crystal, symmetry, system, measured, theory, result
NiIrZnGa, #160, -, -, r2SCAN meta-GGA, density 12.49 g/cm³; cohesive energy 4.37 eV/atom; states at Fermi level 0.40 per eV per atom
C15 YIr2, #227, -, -, DFT (PBE), density 14.44 g/cm³; energy above competing phases -153 meV/atom; cohesive energy 7.09 eV/atom; states at Fermi level 0.56 per eV per atom
CsAuI2Cl, #139, -, -, r2SCAN meta-GGA, density 5.29 g/cm³; energy above competing phases 3 meV/atom
RbScCr2O8, #164, -, -, r2SCAN meta-GGA, density 2.93 g/cm³; energy above competing phases -69 meV/atom; cohesive energy 5.25 eV/atom
VMn2FeB, #63, -, -, r2SCAN meta-GGA, density 6.63 g/cm³; energy above competing phases 45 meV/atom; cohesive energy 4.72 eV/atom; states at Fermi level 0.45 per eV per atom
ullmannite-type BiIrS, -, -, "density = 12.41 g/cm³ (pyrite type, 298 K, ordered, X-ray density)", vdW-DF3-opt2, density 12.15 g/cm³; energy above competing phases -20 meV/atom
La2Tm4O9, R-3, -, -, r2SCAN meta-GGA, density 7.42 g/cm³; energy above competing phases 136 meV/atom
MnP, P63/mmc, -, MnP (Pnma): density = 5.71 g/cm³, r2SCAN meta-GGA, density 5.06 g/cm³; cohesive energy 3.86 eV/atom; states at Fermi level 0.524 per eV per atom
tetragonal perovskite lead titanate, -, -, density = 7.97 g/cm³ (tetragonal perovskite), r²SCAN+rVV10, density 7.96 g/cm³; energy above competing phases -40 meV/atom; cohesive energy 5.91 eV/atom
Re6MnFe, #63, -, -, DFT (PBEsol), density 18.76 g/cm³; states at Fermi level 0.89 per eV per atom
BaSrI4, Pmc21, -, -, r²SCAN+rVV10, density 5.06 g/cm³; energy above competing phases 12 meV/atom; cohesive energy 3.67 eV/atom
distorted rutile molybdenum dioxide, -, spin polarization neglected, MoO2 (P21/c): density = 6.47 g/cm³ (given as specific gravity), r²SCAN+U, density 6.45 g/cm³; states at Fermi level 0.137 per eV per atom